Simulation summary

gaseous Rh(hfac)(C2H4), name: (ethylene)(hexafluoroacetylacetonato)rhodium / G0W0@ωB97X-D3(BJ)//ωB97X-D3(BJ) (remark: not checked against measurements) / binding energy of occupied level 13 (counted from the highest, with levels of like energy grouped) 15.3 eV / binding energy of occupied level 14 (counted from the highest, with levels of like energy grouped) 15.5 eV / binding energy of occupied level 15 (counted from the highest, with levels of like energy grouped) 16.0 eV / binding energy of occupied level 16 (counted from the highest, with levels of like energy grouped) 16.0 eV / binding energy of occupied level 17 (counted from the highest, with levels of like energy grouped) 16.4 eV / binding energy of occupied level 18 (counted from the highest, with levels of like energy grouped) 16.5 eV